Relaxed structures from a DFT study of the recoil ejection of HfF from the surface of initially bare amorphous HfO2, then modified (O replaced by 2 F: 2.5 per nm²)

They can include metastable forms, forms that only their symmetry keeps from distorting, and reference structures, such as a clean host or a free molecule. Many lattices were held, and may come from another functional. Learned potentials proposed many of the starting structures, and made any amorphous part.

A slab (6 F, 6 H, 28 Hf and 56 O atoms), relaxed in r2SCAN with the first 49 atoms held:
96
Lattice="11.0452 0 0 -0.3012 10.8186 0 0 0 26.7" pbc="T T F"
H 3.936 6.808 2
O 4.147 7.473 2.655
H 0.503 1.544 3.021
H 2.618 3.776 3.006
O 1.034 0.885 3.479
O 1.971 3.436 3.627
H 6.892 8.544 3.691
O 1.544 9.102 3.869
O 9.528 8.735 4.065
Hf 3.057 7.979 4.209
H 4.377 10.627 4.22
O 2.018 6.307 4.3
O 4.565 9.685 4.311
O 6.901 8.257 4.61
Hf -0.088 9.996 4.559
O 10.165 4.413 4.75
Hf 2.333 1.742 4.914
O 4.261 1.958 4.916
Hf 1.026 4.792 4.981
H 6.879 6.044 4.958
O 9.872 0.572 5.287
O 6.962 5.309 5.578
O 7.571 2.533 5.751
Hf 8.725 8.243 5.782
O 1.72 0.124 5.932
Hf 5.617 9.168 6.042
O 1.548 3.061 6.13
Hf 8.717 4.309 6.109
O 3.958 7.954 6.117
Hf 5.618 2.347 6.356
O 9.403 6.454 6.389
O 10.53 9.066 6.431
O 5.564 0.263 6.567
Hf 8.797 1.012 6.78
O 7.66 9.826 6.836
O 0.983 5.385 6.872
O 5.046 4.194 6.951
O 6.887 7.56 6.973
O 9.74 2.813 7.215
Hf 6.206 5.764 7.69
O 1.466 8.172 7.661
Hf 0.733 10.249 7.7
Hf -0.152 6.857 7.828
Hf 0.517 3.438 7.92
O 7.726 4.499 7.956
O 4.279 2.079 8.061
O 6.846 1.814 8.203
Hf 3.387 7.977 8.179
O 5.192 9.052 8.168
O 9.943 0.193 8.266
O 4.178 6.146 8.344
O 0.962 1.496 8.355
Hf 5.168 0.325 8.645
O 10.317 5.045 8.627
O 2.76 10.192 8.589
Hf 7.378 8.702 8.742
Hf 4.049 3.958 8.805
O 9.397 8.095 8.837
O 2.059 4.048 9.167
O 6.767 6.869 9.401
O 6.7 10.452 9.503
Hf 7.403 3.173 9.598
O 5.794 4.369 9.61
O 0.414 9.902 9.727
O 0.423 6.85 9.932
Hf 10.741 1.063 9.997
O 3.002 8.091 10.233
O 8.809 1.764 10.331
O -0.04 3.142 10.26
O 4.448 0.103 10.543
O 3.822 2.729 10.546
Hf 10.312 5.133 10.61
Hf 2.225 10.116 10.746
O 8.319 4.722 10.783
Hf 10.141 8.605 10.775
O 6.414 1.885 10.937
O 7.843 8.671 10.91
O 1.546 1.185 11.034
Hf 1.929 3.306 11.1
Hf 7.804 0.213 11.165
Hf 7.505 6.596 11.213
O 3.308 5.176 11.298
O 9.521 10.501 11.343
Hf 1.937 6.846 11.383
O 9.512 6.822 11.621
O 0.869 5.019 11.831
O 0.982 8.614 11.841
Hf 4.669 1.597 11.888
O 6.106 6.271 12.518
F 3.364 0.071 12.637
F 6.48 0.187 12.715
F 2.943 2.794 12.86
F 5.368 3.419 12.853
Hf 4.49 5.273 12.886
F 3.18 6.963 13.06
F 4.062 5.027 14.721
